First-principles data

PuZnPd [Imma] | HSE06 (remark: doubtful: it includes the strain energy of another functional's geometry) | alloy formation enthalpy from the Fd-3m parent compounds PuZn2 and PuPd2: -167.5 meV atom⁻¹